| compound | case | method | remark | isotropic ¹¹⁵In hyperfine coupling [MHz] | principal ¹¹⁵In hyperfine value (smallest in size) [MHz] | principal ¹¹⁵In hyperfine value (middle in size) [MHz] | principal ¹¹⁵In hyperfine value (largest in size) [MHz] |
|---|---|---|---|---|---|---|---|
| amorphous In-Ga-Zn-O (In:Ga:Zn = 3:1:1) | In atom (neighbours O at 2.02, 2.03, 2.12, 2.15 and 2.44 Å; nearest metal In at 3.17 Å; 4.7 Å from the defect) at an O vacancy holding one H (charge 0; as H on metal; the missing O was bonded to 2 In and 2 Zn; nearest metals Zn at 1.8 Å, In at 2.1 Å, Zn at 2.5 Å, In at 2.5 Å and Zn at 3.7 Å) | r²SCAN | not checked against measurements; a learned potential made the glass; it may ionize in a larger cell; this method's Ga and In couplings were 30 to 70% too small in two measured radicals; the isotropic part lacks core polarization; this form is never the stable one in HSE06 | 117 | 113 | 114 | 124 |
| amorphous In-Ga oxide (In:Ga = 1:1) | In atom (neighbours O at 2.01, 2.08, 2.24 and 2.30 Å; nearest metal Ga at 2.82 Å; 2.66 Å from the defect) with the most spin in its sphere at an O vacancy holding one H (charge 0; as H on metal; the missing O was bonded to 1 In and 2 Ga; nearest metals Ga at 2.0 Å, Ga at 2.3 Å, In at 2.4 Å, In at 2.7 Å and In at 3.5 Å) | r²SCAN | not checked against measurements; a learned potential made the glass; this method's Ga and In couplings were 30 to 70% too small in two measured radicals; the isotropic part lacks core polarization; this form is never the stable one in HSE06 | 2786 | 2702 | 2711 | 2945 |
| low-density a-InGaZnO4 (ρ = 5.24 g/cm³) | In atom (neighbours O at 2.09, 2.10, 2.15, 2.18 and 2.22 Å; nearest metal Zn at 3.21 Å; 3.49 Å from the defect) at an O vacancy with one H 4.1 Å away (charge 0; as H on metal; the missing O was bonded to 2 In and 1 Zn; the metals nearest to the vacant site are In at 1.8 Å, In at 1.9 Å, Zn at 2.2 Å, Zn at 2.5 Å and In at 3.5 Å) | r²SCAN | not checked against measurements; a learned potential made the glass; this method's Ga and In couplings were 30 to 70% too small in two measured radicals; the isotropic part lacks core polarization; this form is never the stable one in HSE06 | 63.1 | 62.1 | 62.8 | 64.4 |
| amorphous In-Zn oxide (In:Zn = 1:5) | In atom (neighbours O at 2.13, 2.15, 2.17, 2.23, 2.32 and 2.36 Å; nearest metal Zn at 3.15 Å; 5.19 Å from the defect) at an O vacancy with one H 2.7 Å away (charge 0; as H on metal; the missing O was bonded to 1 In and 2 Zn; the metals nearest to the vacant site are In at 1.7 Å, Zn at 2.2 Å, Zn at 2.5 Å, Zn at 2.6 Å and Zn at 3.1 Å) | HSE06 on r2SCAN geometries | not checked against measurements; a learned potential made the glass; this method's Ga and In couplings were 30 to 70% too small in two measured radicals; the isotropic part lacks core polarization; this form is never the stable one in HSE06 | -12.1 | -10.4 | -13.0 | -13.0 |
| amorphous In-Ga-Zn-O (In:Ga:Zn = 2:3:1) | In atom (neighbours O at 2.08, 2.10, 2.10, 2.20, 2.25 and 2.26 Å; nearest metal Ga at 2.99 Å; 6.74 Å from the defect) at an O vacancy holding one H (charge 0; as H on metal; the missing O was bonded to 1 In, 2 Ga and 1 Zn; nearest metals Ga at 1.8 Å, Ga at 2.2 Å, In at 2.4 Å, Zn at 2.9 Å and Ga at 3.6 Å) | r²SCAN | not checked against measurements; a learned potential made the glass; it may ionize in a larger cell; this method's Ga and In couplings were 30 to 70% too small in two measured radicals; the isotropic part lacks core polarization; this form is never the stable one in HSE06 | 173 | 171 | 171 | 176 |